According to v2-sregTM, MgMn₅Se₆ in P6̄2m, #189 has a net moment of 2.08 μB per atom.
According to DFT (PBEsol), VIr₂TeSe₅ in Cm, #8 has a net moment of 0.02 μB per atom.
According to r2SCAN+rVV10, the (110) surface of TiMnPtAl in F4̄3m, #216 (6.3 Å slab) (remark: doubtful) has a net moment of 0.67 μB per atom.
According to PBEsol+SOC, CeCuOTe in P4/nmm, #129 has a net moment of 0.24 μB per atom.
At the DFT (PBEsol) level, the (010) surface of Pt₄NiGa in Cmmm, #65 (11.1 Å slab) shows a net moment of 0.19 μB per atom.
According to HSE12s, CrMnSb₂O₈ in Cmmm, #65 (remark: not the ground state) has a net moment of 0.58 μB per atom.
At the DFT (PBEsol) level, the (110) surface of K2RuBr6 in C2/m (11.7 Å film) shows a net moment of 0.22 μB per atom.
According to DFT (r2SCAN), Fe₅CoNi₄ in P4/mmm, #123 has a net moment of 1.86 μB per atom.
According to DFT (PBEsol), Co3LiGa2 in P4/mmm has a net moment of 0.05 μB per atom.
According to DFT (PBEsol), the (100) surface of VGeSb in P4/nmm, #129 (3.6 Å slab) has a net moment of 0.61 μB per atom.
According to hybrid DFT (HSE06), the (112̄0) surface of IrRh₂CoAl₄ in R3̄m, #166 (6.2 Å slab) has a net moment of 0.15 μB per atom.
At the hybrid DFT (HSE06) level, the (100) surface of Co₃Pt₄Ni₂ in C2/m, #12 (7.8 Å slab) shows a net moment of 1.16 μB per atom.
According to hybrid DFT (HSE06), NbV₃As₄Te₄ in C2, #5 has a net moment of 0.32 μB per atom.
At the BLYP level, a (100)-oriented slab of Fe₁₀Si (t ≈ 10 Å, outermost Fe atoms replaced with Ru) shows a net moment of 1.92 μB per atom.
At the DFT (r2SCAN) level, FeCo₃Pd₂ in P3̄m1, #164 shows a net moment of 1.54 μB per atom.
According to hybrid DFT (HSE06), TaCo₂Ni in I4̄m2, #119 has a net moment of 0.59 μB per atom.
According to DFT (r2SCAN), Co₄Fe₄Pd₃PtNi₄ in C2/m, #12 has a net moment of 1.53 μB per atom.
According to hybrid DFT (HSE06), the (010) surface of PbFe₂HfO₆ in Pmn2₁, #31 (11.1 Å slab) (remark: not the ground state) has a net moment of 1.00 μB per atom.
According to DFT (r2SCAN), the (110) surface of MnCo₅ in P4/mmm, #123 (3.4 Å slab) has a net moment of 2.27 μB per atom.
At the DFT (r2SCAN) level, the (10-10) surface of CoNi2Zn in R-3m (3.6 Å film) shows a net moment of 0.79 μB per atom.
At the DFT (PBEsol) level, the (110) surface of MnRhNiAl in F4̄3m, #216 (6.2 Å slab) shows a net moment of 1.09 μB per atom.
At the MS-B86bl level, Rh₄Co in I4/mmm, #139 shows a net moment of 0.49 μB per atom.
At the DFT (r2SCAN) level, LaFe2AlO6 in Imm2 shows a net moment of 1.00 μB per atom.
At the hybrid DFT (HSE06) level, SrLaVO₄ in Cmcm, #63 shows a net moment of 0.29 μB per atom.
According to HISS, the (100) surface of YFe₂Ge₂ in I4/mmm, #139 (5.9 Å slab) has a net moment of 1.04 μB per atom.
According to DFT (PBEsol), LiFeAl2O6 in C2/m (remark: not the ground state) has a net moment of 0.30 μB per atom.
At the DFT (r2SCAN) level, the (100) surface of CrIr₂Rh in I4/mmm, #139 (7.5 Å slab) shows a net moment of 0.46 μB per atom.
At the DFT (LDA) level, PdNi2 in P-3m1 shows a net moment of 0.52 μB per atom.
According to BLYP, Sc3Mn2IrSnGe2 in Amm2 has a net moment of 0.67 μB per atom.
According to rVV10, copper sulfate (CuSO₄) in P2₁/m, #11 (remark: not the ground state) has a net moment of 0.17 μB per atom.
At the DFT (PBEsol) level, the (0001) surface of Fe₆ZrGe₄ in R3̄m, #166 (6.6 Å slab) (remark: not the ground state) shows a net moment of 1.14 μB per atom.
At the WC level, the (112̄0) surface of Mn₂AuC in R3̄m, #166 (4.3 Å slab) shows a net moment of 1.41 μB per atom.